Calculated properties

ωB97M-V//r2SCAN+rVV10 predicts that the reaction [C6H6N]* + ZnEt2 → Et* + [C6H6N]ZnEt (ZnEt2 = diethylzinc) at a full inhibitor layer of aniline (bound by aniline + OH* → C6H6N* + H2O; 4.2 per nm²), less one molecule per cell, on a-HfO₂ with a surface OH coverage of 6.7 per nm² (in-plane cell area 1.19 nm²) (remark: not checked against measurements; one patch of a glass that a learned potential made) has a reaction energy (from the separated reactants to the adsorbed products) of 0.06 eV and a reaction energy (from the separated reactants to the separated products) of 1.23 eV.